Calculated properties

## Zr0.46Hf0.24Ti0.16Lu0.14O1.93 glass
r2SCAN+rVV10 results
remark: a learned potential made the glass
ρ: 6.71 g/cc

## amorphous Sn40Zn36In24 oxide
r2SCAN+rVV10 results
remark: a learned potential made the glass; this method failed its lab check; its conductivities tend to be low
harmonic Allen-Feldman heat conductivity at 300 K: 0.802 W/mK
thermal diffusivity α at 300 K: 0.311 mm²/s